P at the vanadium position (site 2 of 3) in Ba5V5O14 [P-3m1] (site fraction 1/5) was studied in HSE06, where its density of states within about 0.4 eV of the Fermi level equals 0.000 states/eV per atom, its net spin moment of the cell equals 5 μB and its largest spin moment on one atom equals 2.135 μB. Mn4BeSn7 [Imm2] (long dopant–dopant distance) was studied in r2SCAN, where its density of states within about 0.4 eV of the Fermi level equals 0.501 states/eV per atom, its spin polarisation near the Fermi level equals -23.99 % and its largest spin moment on one atom equals 3.776 μB. La at the Ba position (site 1 of 2) in 4H-BaCrO3 (site fraction 1/8) was studied in r2SCAN (remark: not the ground state), where its density of states within about 0.4 eV of the Fermi level equals 0.419 states/eV per atom, its spin polarisation near the Fermi level equals 100 %, its net spin moment of the cell equals 17 μB and its largest spin moment on one atom equals 2.128 μB. S at the P position (next to 3 Nb and 3 Ti) in TiNb3C2P2 [P3m1] (site fraction 1/8) was studied in r²SCAN+SOC, where its density of states within about 0.4 eV of the Fermi level equals 0.302 states/eV per atom. LaCoAl6 [P4/mmm] was studied in AM05, where its density of states within about 0.4 eV of the Fermi level equals 0.395 states/eV per atom. N at the C position (site 1 of 3) in Zr6C5 [C2/m] (site fraction 1/15) was studied in LDA, where its density of states within about 0.4 eV of the Fermi level equals 0.300 states/eV per atom. delta-Pd2Al3 was studied in rev-vdW-DF2, where its density of states within about 0.4 eV of the Fermi level equals 0.239 states/eV per atom. Within r2SCAN, MnGa4Al [I4/mcm] is found to have a density of states within about 0.4 eV of the Fermi level of 0.473 states/eV per atom, a spin polarisation near the Fermi level of -31.17 % and a largest spin moment on one atom of 2.515 μB. Ag at the Zn position (next to 1 Al, 8 Au and 5 Zn) in Au5Zn4Al [P4/mmm] (site fraction 1/16) was studied in r²SCAN+rVV10, where its density of states within about 0.4 eV of the Fermi level equals 0.216 states/eV per atom. Within LDA, Mg4NiCu [P4/mcc] is found to have a density of states within about 0.4 eV of the Fermi level of 0.395 states/eV per atom. Within r2SCAN, Bi substituting for Zr (next to 1 N and 3 O) in Zr8N2O3 [C2/m] (1 in 16) is found to have a density of states within about 0.4 eV of the Fermi level of 0.430 states/eV per atom. Within PBEsol, Co at the Al position (site 2 of 2) in D022 NbAl3 (site fraction 1/27) is found to have a density of states within about 0.4 eV of the Fermi level of 0.372 states/eV per atom, a spin polarisation near the Fermi level of -13.59 % and a largest spin moment on one atom of 0.816 μB. A neutral In monovacancy in Ag12In6Sn [R-3] (supercell of 38 atoms) was studied in r2SCAN, where its density of states within about 0.4 eV of the Fermi level equals 0.332 states/eV per atom. Al at the Ge position (site 2 of 4) in Zr2CuGe4 [Cmcm] (6.25% Al doping) was studied in HSE06, where its density of states within about 0.4 eV of the Fermi level equals 0.275 states/eV per atom. A neutral C interstitial in Ca4Au5Si3 [Cm] (36-atom cell) was studied in PBEsol, where its density of states within about 0.4 eV of the Fermi level equals 0.357 states/eV per atom. Ga at the Ge position in Mg2AgGeTe4 [I-42m] (site fraction 1/5) was studied in MVS, where its density of states within about 0.4 eV of the Fermi level equals 0.251 states/eV per atom.